Calculated properties

Crystal; Case; Functional; Remark; Atoms-in-molecules (AIM) charge of the reacting Cu atom at the transition state [e]; Atoms-in-molecules (AIM) charge of the reacting Si atom at the transition state [e]; Atoms-in-molecules (AIM) charge of the reacting H atom at the transition state [e]
bare Cu(111); "reaction SiH2I2 → SiHI2* + H* at a full inhibitor layer of butanethiol (bound by BuSH → C4H9S* + ½ H2; 6.1 per nm²), 1.48 nm² cell"; r2SCAN+rVV10; "an unconfirmed saddle; other bonds change too; the inhibitors move aside, over an unknown barrier"; 0.23; 1.91; -0.44